Calculated properties

compound & symmetry & system & theory & remark & ³¹P isotropic hyperfine interaction a$_{iso}$ [MHz] & b(³¹P) (A∥ = a + 2b) [MHz] \\
\hline
GaP & - & phosphorus–gallium divacancy, charge -3, spin 1/2, about Cs symmetry, nucleus: P with 4 Ga at 2.35 to 2.39 Å, 2.39 Å from the atom with the most spin, mean of 2 alike & DD-PBE0 on HSE06 geometries & the isotropic part lacks core polarization & 121 & 15.0 \\
monoclinic HfO$_2$ & - & substitutional phosphorus on the oxygen site, charge 0, spin 1/2, on the O site with 3 Hf at a mean 2.08 Å, about C1 symmetry, nucleus: P with 4 Hf at 2.42 to 2.78 Å and 3 O at 2.59 to 2.76 Å, part of the defect and with the most spin & DD-PBE0 on HSE06 geometries & this charge is never the stable one; the isotropic part lacks core polarization & 118 & 240 \\
InP & - & substitutional oxygen on the phosphorus site, charge 0, spin 1/2, about Td symmetry, nucleus: P with 4 In at 2.56 Å, 7.23 Å from the atom with the most spin, mean of 12 alike, the lower in isotropic coupling's size of 2 such & HSE & the isotropic part lacks core polarization & 3.15 & 0.30 \\
4H-SiC & P6$_3$mc, #186 & defect pair of substitutional phosphorus on the silicon site and substitutional oxygen on the carbon site, 4H polytype, charge +2, spin 1/2, on the hexagonal site of C and the quasi-cubic site of Si, about Cs symmetry, nucleus: P with 3 C at 1.78 to 1.79 Å, part of the defect and with the most spin & HSE & the isotropic part lacks core polarization & 871 & 220 \\
alpha-Al$_2$O$_3$ & - & substitutional phosphorus on the aluminum site, charge -3, spin 1/2, about C1 symmetry, nucleus: P with 2 O at 1.87 to 1.94 Å, part of the defect and with the most spin & r2SCAN on HSE06 geometries & this charge is never the stable one; the isotropic part lacks core polarization & 153 & 259 \\
α-quartz SiO$_2$ & P3$_2$21, #154 & defect pair of substitutional phosphorus on the silicon site and substitutional phosphorus on the silicon site, charge +1, spin 1/2, about C1 symmetry, nucleus: P with 4 O at 1.56 to 1.93 Å, part of the defect and with the most spin & PBEsol on HSE06 geometries & this charge is never the stable one; the isotropic part lacks core polarization; in a test radical the isotropic part was over 25% off the all-electron value & 3486 & 138 \\
sinoite (Si$_2$N$_2$O) & - & defect pair of interstitial hydrogen and substitutional phosphorus on the silicon site, charge -1, spin 1/2, about C1 symmetry, nucleus: P with 1 O at 1.63 Å and 1 N at 1.76 Å, part of the defect and with the most spin & PBEsol on HSE06 geometries & this charge is never the stable one; the isotropic part lacks core polarization; in a test radical the isotropic part was over 25% off the all-electron value & 185 & 285 \\
InGaZnO$_4$ & P2/m, #10 & substitutional phosphorus on the oxygen site, Ga and Zn ordered in rows, charge +2, spin 1/2, on the O site with 2 Ga and 2 Zn at a mean 2.03 Å, about C1 symmetry, nucleus: P with 1 O at 1.61 Å, 1 Zn at 2.30 Å and 2 Ga at 2.32 Å, part of the defect and with the most spin & PBEsol on HSE06 geometries & this charge is never the stable one; the isotropic part lacks core polarization; in a test radical the isotropic part was over 25% off the all-electron value & 112 & 180 \\
AlN & - & substitutional phosphorus on the aluminum site, charge -3, spin 1/2, about C1 symmetry, nucleus: P with 1 N at 1.81 Å and 3 Al at 2.43 to 2.55 Å, part of the defect and with the most spin & HSE & this charge is never the stable one; the isotropic part lacks core polarization & 396 & 216 \\
MgO & Fm-3m & P on O's site, charge +1, spin 1, about D3d symmetry, nucleus: P with 6 Mg at 2.35 Å, part of the defect and with the most spin & DD-PBE0 on HSE06 geometries & the isotropic part lacks core polarization & -12.9 & -136 \\
monoclinic Ga$_2$O$_3$ & - & substitutional phosphorus on the oxygen site, charge +2, spin 1/2, on the O site with 3 Ga at a mean 1.91 Å, about C1 symmetry, nucleus: P with 1 O at 1.64 Å and 2 Ga at 2.24 to 2.38 Å, part of the defect and with the most spin & PBEsol on HSE06 geometries & this charge is never the stable one; the isotropic part lacks core polarization; in a test radical the isotropic part was over 25% off the all-electron value & 158 & 218 \\
β-Si$_3$N$_4$ & P6$_3$/m, #176 & substitutional phosphorus on the silicon site, charge 0, spin 1/2, about C1 symmetry, nucleus: P with 4 N at 1.67 to 1.81 Å, part of the defect and with the most spin & HSE & this charge is never the stable one; the isotropic part lacks core polarization & 716 & 123 \\